DFT results

We ran r²SCAN+rVV10 on the reaction Si-H* + MoCl5 → Si-Cl* + MoHCl4 on dimerized Si(100)-(2×1) slab bearing one OH per dimer along one side of the row and one H per dimer along the other (A = 1.18 nm² per cell) and found that its length of the new Si-Cl bond in the product is 2.10 Å.